Computed values

When diffusion of the pair of substitutional S and a vacancy on Si sites in bulk tetragonal WSi2 is calculated with RPBE (remark: the same calculation in r2SCAN missed its lab check), the migration energy barrier is 1.17 eV.